Simulation summary

formula, case, method, remark, isotropic ¹⁷O hyperfine coupling [MHz], principal ¹⁷O hyperfine value (smallest in size) [MHz], principal ¹⁷O hyperfine value (middle in size) [MHz], principal ¹⁷O hyperfine value (largest in size) [MHz]
non-crystalline Ga-Zn oxide of metal composition Ga:Zn = 5:1, "O atom (neighbours Ga at 1.90 Å (which has 3 O), Ga at 1.91 Å (4 O), Ga at 1.92 Å (4 O); 3.18 Å from the defect) at an O vacancy holding one H (charge 0; as H on metal; the missing O was bonded to 3 Ga; nearest metals Ga at 1.7 Å, Ga at 1.8 Å, Ga at 2.4 Å, Ga at 3.4 Å and Ga at 3.7 Å)", r²SCAN, not checked against measurements; a learned potential made the glass; this form is never the stable one in HSE06, -49.7, -39.3, -39.7, -70.2
non-crystalline Ga-Zn oxide of metal composition Ga:Zn = 1:1, "O atom (neighbours Ga at 1.83 Å (which has 4 O), Ga at 1.94 Å (4 O), Zn at 2.05 Å (4 O); 2.64 Å from the defect) at an O vacancy (charge +1; the missing O was bonded to 2 Ga and 1 Zn; nearest metals Ga at 1.6 Å, Ga at 1.8 Å, Zn at 2.5 Å, Ga at 3.0 Å and Zn at 3.3 Å)", LAK on r2SCAN geometries, not checked against measurements; a learned potential made the glass; this form is never the stable one in HSE06, -96.0, -74.0, -74.0, -139
amorphous In-Ga-Zn-O (In:Ga:Zn = 2:1:2), "O atom (neighbours Zn at 1.86 Å (which has 3 O), Ga at 1.94 Å (6 O), In at 2.14 Å (5 O); 3.13 Å from the defect) at an O vacancy (charge +1; the missing O was bonded to 1 In, 1 Ga and 1 Zn; nearest metals Ga at 1.7 Å, Zn at 2.0 Å, In at 2.1 Å, In at 3.3 Å and Zn at 3.4 Å)", HSE06 on r2SCAN geometries, not checked against measurements; a learned potential made the glass; the structure isn't a minimum in HSE06; this form is never the stable one in HSE06, -28.6, -17.0, -17.4, -51.4
In2O3 (amorphous), "O atom (neighbours In at 2.21 Å (which has 6 O), In at 2.28 Å (6 O), In at 2.30 Å (5 O), In at 2.32 Å (4 O); 2.46 Å from the defect) at an O vacancy holding one H (charge 0; as H on metal; the missing O was bonded to 3 In; nearest metals In at 1.6 Å, In at 2.1 Å, In at 2.4 Å, In at 3.1 Å and In at 3.8 Å)", HSE06 on r2SCAN geometries, not checked against measurements; a learned potential made the glass; this form is never the stable one in HSE06, -42.3, -31.0, -31.5, -64.5
amorphous In-Ga-Zn-O (In:Ga:Zn = 3:1:2), "O atom (neighbours Ga at 1.85 Å (which has 3 O), In at 2.17 Å (6 O), In at 2.22 Å (6 O); 3.18 Å from the defect) at an O vacancy (charge +1; the missing O was bonded to 2 In, 1 Ga and 1 Zn; nearest metals Ga at 1.8 Å, In at 2.2 Å, In at 2.6 Å, Zn at 2.7 Å and Ga at 3.7 Å)", r²SCAN, not checked against measurements; a learned potential made the glass; it may ionize in a larger cell; this form is never the stable one in HSE06, -45.8, -35.4, -35.8, -66.2
"a-InGaZnO4 (low density, 5.53 g/cc)", "O atom (neighbours Ga at 1.85 Å (which has 3 O), Zn at 2.04 Å (5 O), Zn at 2.06 Å (4 O), Zn at 2.09 Å (4 O); 2.77 Å from the defect) at an O vacancy (charge +1; the missing O was bonded to 2 In and 1 Ga; nearest metals Ga at 1.9 Å, In at 1.9 Å, In at 2.5 Å, Zn at 3.2 Å and In at 3.5 Å)", r²SCAN, not checked against measurements; a learned potential made the glass; this form is never the stable one in HSE06, -53.4, -40.0, -40.3, -80.1
amorphous In-Ga-Zn oxide (In:Ga:Zn = 1:1:2), "O atom (neighbours Ga at 1.89 Å (which has 4 O), Zn at 1.97 Å (3 O), Zn at 2.13 Å (4 O), In at 2.60 Å (6 O); 3.42 Å from the defect) at an O vacancy (charge +1; the missing O was bonded to 1 In, 1 Ga and 2 Zn; nearest metals Zn at 1.9 Å, Zn at 1.9 Å, In at 2.2 Å, Ga at 2.9 Å and Ga at 3.6 Å)", r²SCAN, not checked against measurements; a learned potential made the glass; it may ionize in a larger cell; this form is never the stable one in HSE06, -28.8, -20.7, -21.0, -44.8
Ga2O3 (amorphous), "O atom (neighbours Ga at 1.85 Å (which has 4 O), Ga at 1.89 Å (3 O), Ga at 2.02 Å (5 O); 3.1 Å from the defect) at an O vacancy (charge +1; the missing O was bonded to 3 Ga; nearest metals Ga at 1.9 Å, Ga at 2.0 Å, Ga at 2.2 Å, Ga at 3.1 Å and Ga at 3.3 Å)", HSE06 on r2SCAN geometries, not checked against measurements; a learned potential made the glass; this form is never the stable one in HSE06, -58.8, -49.5, -49.7, -77.2
non-crystalline In-Ga oxide of metal composition In:Ga = 3:1, "O atom (neighbours Ga at 1.92 Å (which has 5 O), In at 2.11 Å (6 O), In at 2.14 Å (6 O), In at 2.63 Å (6 O); 2.02 Å from the defect) at an O vacancy (charge +1; the missing O was bonded to 3 In and 1 Ga; nearest metals Ga at 1.7 Å, In at 1.9 Å, In at 2.4 Å, In at 3.2 Å and Ga at 3.4 Å)", HSE06 on r2SCAN geometries, not checked against measurements; a learned potential made the glass; it may ionize in a larger cell; this form is never the stable one in HSE06, -47.3, -40.0, -40.2, -61.7
amorphous In-Ga-Zn oxide (In:Ga:Zn = 5:1:6), "O atom (neighbours Zn at 2.12 Å (which has 5 O), In at 2.13 Å (4 O), In at 2.15 Å (4 O); 2.11 Å from the defect) at an O vacancy (charge +1; the missing O was bonded to 2 In and 2 Zn; nearest metals Zn at 2.0 Å, In at 2.0 Å, In at 2.1 Å, Zn at 2.2 Å and Zn at 3.1 Å)", r²SCAN, not checked against measurements; a learned potential made the glass; it may ionize in a larger cell; this form is never the stable one in HSE06, -52.5, -39.1, -39.8, -78.5
amorphous In-Ga-Zn-O (In:Ga:Zn = 2:1:1), "O atom (neighbours Ga at 1.92 Å (which has 5 O), In at 2.22 Å (6 O), In at 2.32 Å (6 O), In at 2.39 Å (5 O); 2.55 Å from the defect) at interstitial H (charge 0; as H on metal; nearest metals Ga at 1.9 Å, Zn at 2.6 Å, Ga at 2.7 Å, Ga at 2.8 Å and In at 2.9 Å)", r²SCAN, a learned potential made the glass; this form is never the stable one in HSE06, -9.1, -2.7, -2.9, -21.7
non-crystalline In-Ga oxide of metal composition In:Ga = 2:1, "O atom (neighbours Ga at 1.86 Å (which has 4 O), Ga at 1.91 Å (5 O), In at 2.32 Å (6 O); 2.77 Å from the defect) at an O vacancy (charge +1; the missing O was bonded to 2 In and 2 Ga; nearest metals Ga at 1.8 Å, Ga at 1.9 Å, In at 2.6 Å, In at 2.9 Å and Ga at 3.4 Å)", LAK on r2SCAN geometries, not checked against measurements; a learned potential made the glass; this form is never the stable one in HSE06, -31.3, -21.0, -21.4, -51.4